With DFT (PBE), we obtain for orthorhombic NbO4V (#65) (biaxially strained by +1% in the (001) plane) a DOS near EF (about ±0.2 eV) of 0.500 states/eV per atom, a spin polarization around the Fermi energy of 81.27 %, a largest local magnetic moment (spin contribution) of 1.266 Bohr magnetons, a strain energy Es of 2.117 meV/atom and a mean biaxial stress (tension positive) of 3.358 GPa. With DFT-LDA, we obtain for cubic BBiSc3 (#221) a DOS near EF (about ±0.2 eV) of 0.539 states/eV per atom. Calculations on rhombohedral bismuth monotelluride (#166) with r²SCAN+D4 yield a DOS near EF (about ±0.2 eV) of 0.661 states/eV per atom and an energy per atom referenced to the P-3m1 structure of 153.4 meV/atom. With DFT-LDA, we obtain for CoRuNi2Ge4 (Pm) (+2.4% uniaxial strain along [010]) a DOS near EF (about ±0.2 eV) of 0.371 states/eV per atom.